First-principles data

| Compound | Space group | Case | Theory | Remark | Result |
|---|---|---|---|---|---|
| orthorhombic copper germanium selenide | - | (1 0 0) surface plane, 4.0 Å film | PBE+D3 | doubtful: it includes the strain energy of another functional's geometry | surface energy σ 0.61 J m⁻² |
| sodium lanthanum titanate | I-42m | (1 0 0) surface plane, 10.9 Å film | PBEsol+U | - | valence band maximum below the vacuum level 6.16 eV |
| SnSi5 | P2_1/m | - | GFN1-xTB (tight binding) | - | VRH shear modulus G 38.94 GPa; aggregate Young's modulus Y (VRH) 100.9 GPa; largest normal-mode wavenumber at the simulation cell's Brillouin-zone center 488.5 1/cm; νH 0.296; HV (empirical estimate) 5.880 GPa; isotropic aggregate VP 6.614 km s⁻¹ |
| BiSb3Se4Te2 | - | 2D form | PBEsol | - | calculated electronic band gap 0.76 eV |
| IClF6 | Cm | - | LDA | - | volume per atom 14.4 Å3/atom |
| VW2Si6 | C2/m | (0 1 0) surface plane, 9.0 Å film | PBE | doubtful: it includes the strain energy of another functional's geometry | surface energy σ 2.23 J m⁻² |
| CsCl-type nickel monoaluminide | - | substitutional Ga on the Al site, 1 in 16 | PBE | - | unit cell dimension a 2.894 angstrom; average distance from the impurity site to the 8 nearest atoms 2.513 angstrom; change in cell volume per atom 0.139 % |
| Ga3AlN4 | Cm | - | LDA | - | closest atom–atom distance 1.879 angstrom |
| germanium diselenide | P-3m1 | 2D form, 1 layer | PBE+D3(BJ) | - | formation energy per atom -0.06 eV/atom |
| Li4CuFeCl8 | C2/m | - | r2SCAN | doubtful: it includes the strain energy of another functional's geometry | formation energy per atom -1.57 eV/atom |
| In5GaAl2P8 | Fmm2 | - | SevenNet-l3i5 (machine-learned potential) | - | volume per atom 24.3 Å3/atom |
| MgCdZn2O4 | P3m1 | neutral O vacancy (next to 4 Zn), 32-atom cell | PBEsol | - | average displacement of first-nearest-neighbor atoms away from the defect site -0.146 angstrom; largest atomic shift in the host crystal 0.312 angstrom |